Calculated properties

A (001) film of RhCo2 (about 12 Å thick ({110} on the underlying cubic axes)) was studied in WC, where its near-Fermi-level density of states (DOS, window half-width ≈ 0.2 eV) equals 1.476 states/eV per atom, its spin polarization near EF equals -31.69 % and its largest local spin magnetic moment μ_spin equals 1.791 μB.
The (11-20) surface of WC-type MoN [P-6m2] (8.6 Å film) was studied in DFT-PBE, where its near-Fermi-level density of states (DOS, window half-width ≈ 0.2 eV) equals 0.601 states/eV per atom.
Within AM05, a hexagonal MgIn5(10-10) slab [P-62m, hexagonal] (20.2 Å film) (remark: doubtful: the k-mesh, or the interpolation on it, may be too coarse) is found to have a near-Fermi-level density of states (DOS, window half-width ≈ 0.2 eV) of 0.438 states/eV per atom.
Within RPBE, a rock-salt InN(001) slab [Fm-3m, cubic] (9.4 Å film) (remark: doubtful) is found to have a near-Fermi-level density of states (DOS, window half-width ≈ 0.2 eV) of 0.108 states/eV per atom.
Within DFT (LDA), a rhombohedral VSiC2(11-20) slab [R3m, rhombohedral] (4.6 Å film) is found to have a near-Fermi-level density of states (DOS, window half-width ≈ 0.2 eV) of 0.413 states/eV per atom.
Within DFT-PBE, rock-salt ZrN [Fm-3m] is found to have a near-Fermi-level density of states (DOS, window half-width ≈ 0.2 eV) of 0.337 states/eV per atom and an avg. Fermi velocity vF of 10.10 10⁵ m/s.
The (100) surface of AlSb [I-4m2] (10.9 Å film) was studied in DFT-PBE, where its near-Fermi-level density of states (DOS, window half-width ≈ 0.2 eV) equals 0.433 states/eV per atom.
Within PBE+D3(BJ), a nanosheet of trigonal VS2 [P-3m1, trigonal] (3 layers) is found to have a near-Fermi-level density of states (DOS, window half-width ≈ 0.2 eV) of 0.693 states/eV per atom.
Within DFT (LDA), rutile IrO2 is found to have a near-Fermi-level density of states (DOS, window half-width ≈ 0.2 eV) of 0.504 states/eV per atom.
Within DFT (LDA), a hexagonal La3Sc(0001) slab [P6_3/mmc, hexagonal] (14.2 Å film) is found to have a near-Fermi-level density of states (DOS, window half-width ≈ 0.2 eV) of 1.963 states/eV per atom.
Within DFT-PBE, orthorhombic ScTaFe [Fmmm, orthorhombic] is found to have a near-Fermi-level density of states (DOS, window half-width ≈ 0.2 eV) of 1.075 states/eV per atom.
Within DFT (r2SCAN), a (001) thin film of NiSi (about 11 Å thick, with Ge for the outermost Si) is found to have a near-Fermi-level density of states (DOS, window half-width ≈ 0.2 eV) of 0.368 states/eV per atom.
Within vdW-DF-C09, a L11 NiCu(10-10) slab [R-3m, rhombohedral] (4.3 Å film) is found to have a near-Fermi-level density of states (DOS, window half-width ≈ 0.2 eV) of 1.369 states/eV per atom.
orthorhombic HfVO4 [Cmmm, orthorhombic] was studied in revPBE, where its near-Fermi-level density of states (DOS, window half-width ≈ 0.2 eV) equals 0.488 states/eV per atom, its spin polarization near EF equals 100 % and its largest local spin magnetic moment μ_spin equals 1.030 μB.
trigonal AgGaO2 [P3m1, trigonal] was studied in DFT-PBE (remark: doubtful), where its near-Fermi-level density of states (DOS, window half-width ≈ 0.2 eV) equals 0.160 states/eV per atom.
an orthorhombic CaAg(010) slab [Cmcm, orthorhombic] (17.1 Å film) was studied in DFT-PBE (remark: doubtful), where its near-Fermi-level density of states (DOS, window half-width ≈ 0.2 eV) equals 0.687 states/eV per atom.
a tetragonal Cr3MnGaAl(110) slab [P4mm, tetragonal] (8.2 Å film) was studied in DFT-PBEsol (remark: doubtful), where its near-Fermi-level density of states (DOS, window half-width ≈ 0.2 eV) equals 0.803 states/eV per atom.
Within r2SCAN+rVV10, a (010) thin film of FeTe2 (about 9 Å thick) is found to have a near-Fermi-level density of states (DOS, window half-width ≈ 0.2 eV) of 0.351 states/eV per atom, a spin polarization near EF of 19.64 % and a largest local spin magnetic moment μ_spin of 2.153 μB.
A (110) thin film of AuPt (about 8 Å thick) was studied in DFT (LDA), where its near-Fermi-level density of states (DOS, window half-width ≈ 0.2 eV) equals 0.877 states/eV per atom.
A (010) thin film of MgIn2 (about 9 Å thick ({001} on the underlying tetragonal axes), with Ga for the outermost In) was studied in DFT (LDA), where its near-Fermi-level density of states (DOS, window half-width ≈ 0.2 eV) equals 0.398 states/eV per atom.
Within DFT (r2SCAN), a C54 TiSi2(100) slab (6.0 Å film) is found to have a near-Fermi-level density of states (DOS, window half-width ≈ 0.2 eV) of 0.608 states/eV per atom.
Within DFT-PBEsol, orthorhombic RuNi2Al3 [Cmmm, orthorhombic] is found to have a near-Fermi-level density of states (DOS, window half-width ≈ 0.2 eV) of 0.456 states/eV per atom, an arithmetic mean of the Voigt and Reuss shear moduli of 78.18 GPa, an aggregate Young's modulus Y (VRH) of 206.0 GPa, a Poisson's ratio (Hill) of 0.317, a polycrystalline longitudinal sound velocity of 6.574 km/s and a polycrystalline shear wave velocity of 3.401 km/s.
Within DFT-PBEsol, an orthorhombic PtNiSi2(100) slab [Pmn2_1, orthorhombic] (10.6 Å film) is found to have a near-Fermi-level density of states (DOS, window half-width ≈ 0.2 eV) of 0.365 states/eV per atom.
a monoclinic ordered Pd2Ge0.5Si0.5(100) slab [C2/m, monoclinic] (6.6 Å film) was studied in DFT-PBEsol, where its near-Fermi-level density of states (DOS, window half-width ≈ 0.2 eV) equals 0.348 states/eV per atom.